Calculated properties

Task: estimate the r2SCAN on HSE06 geometries result for As on Ga's site next to O on As's site in zinc-blende GaAs [F-43m] (charge 0, spin 1/2, about C3v symmetry, nucleus: As with 4 Ga at 2.45 to 2.51 Å, 4.54 Å from the atom with the most spin, mean of 6 alike) (remark: this charge is never the stable one; the cell is far too small for this state; the isotropic part lacks core polarization; in a test radical the isotropic part was over 25% off the all-electron value).
Answer: A_iso(⁷⁵As) 69.1 MHz and b(⁷⁵As) (anisotropic hf term, A∥ = a + 2b) 2.82 MHz